Simulation summary

We ran TASK on a free-standing 2D crystal of Ga$_{3}$SeS$_{2}$ (remark: doubtful) and found that its VBM depth below vacuum is 6.17 eV.
We ran HSEsol on a (010) slab of orthorhombic CaLaNiCu [Amm2, no. 38] (3.9 Å thick film) and found that its work function is 2.72 eV.
We ran r2SCAN+rVV10 on neutral interstitial cobalt (Co$_{i}$) in trigonal IrCoPbO$_{6}$ [P312, no. 149] (27-site supercell) and found that its spin polarisation in the vicinity of the Fermi level is -1.36 %, its total magnetic moment per cell is 4.072 Bohr magnetons and its maximum atom-resolved spin moment is 0.607 Bohr magnetons.
When lead-site zinc (Zn$_{Pb}$) in alpha-PbO$_{2}$ [Pbcn, no. 60] (site fraction 1/8) is calculated with r2SCAN+rVV10, the computed energy of the lowest unoccupied state relative to the highest occupied state is 0.000 eV.
We ran PET-OMAD-S (machine-learned potential) on a (11-20) slab of rhombohedral Sr$_{2}$CuSi [R3m, no. 160] (4.2 Å thick film) and found that its surface energy γ is 0.68 J/m2.
We ran r2SCAN on E-phase TiNiSi and found that its average DOS within approximately ±0.4 eV of the Fermi level is 0.477 states/eV per atom.
We ran PET-MAD-S 1.6 (machine-learned potential) on the (11-20) surface of Ge3SeTe2 [P3m1] (10.2 Å film) and found that its surface energy γ is 0.39 J/m2.
When a (001) slab of orthorhombic MnRu$_{3}$ [Pmmn, no. 59] (9.2 Å thick film) is calculated with r2SCAN, the work function is 4.65 eV.
We ran HSE03 on a (010) slab of monoclinic La$_{3}$Au$_{4}$Sn$_{2}$ [C2/m, no. 12] (4.7 Å thick film) (remark: doubtful: it includes the strain energy of another functional's geometry) and found that its surface energy γ is 0.99 J/m2.
We ran MACE-MPA-0 (machine-learned potential) on monoclinic Ba$_{3}$La$_{3}$AsP$_{2}$Se$_{3}$ [Cm, no. 8] and found that its K$_{0}$ is 52 GPa.
When cadmium-site antimony (Sb$_{Cd}$) (site 2 of 6) in triclinic Cd$_{3}$ZnS$_{3}$Te [P1, no. 1] (site fraction 1/12) is calculated with r2SCAN+rVV10, the total magnetic moment per cell is 1 Bohr magnetons and the maximum atom-resolved spin moment is 0.313 Bohr magnetons.
We ran PBEsol on a neutral vacant oxygen site (Va$_{O}$) in trigonal PtPbAsO$_{6}$ [P312, no. 149] (relative to the pure elements, supercell of 27 atoms) and found that its defect formation energy is 1.91 eV.
We ran HISS on S substituting for O (next to 1 Pt and 2 Sn) in SnPtO4 [I41md] (1 in 16) and found that its computed largest eigenvalue gap in the neighborhood of the Fermi level is 3.005 eV and its computed energy of the lowest unoccupied state relative to the highest occupied state is 3.005 eV.
When a neutral Pt vacancy (6-fold site) in SrPt4B [P6/mmm] (36-atom cell) is calculated with HSE12s, the average DOS within approximately ±0.4 eV of the Fermi level is 0.364 states/eV per atom.
When a (010) slab of monoclinic Ag$_{2}$HgGeSeTe$_{3}$ [Cm, no. 8] (8.9 Å thick film) is calculated with HSE06 (remark: doubtful: it includes the strain energy of another functional's geometry), the surface energy γ is 0.25 J/m2.
When hexagonal TiCoGe [P6$_{3}$mc, no. 186] is calculated with PBEsol, the K$_{0}$ is 167 GPa.